First-principles data

Crystal	Symmetry	Functional	Remark	ω$_{max}$(Γ) [cm-1]
Al$_{2}$Ru$_{3}$Nb	P-3m1	r2SCAN	without LO-TO splitting	329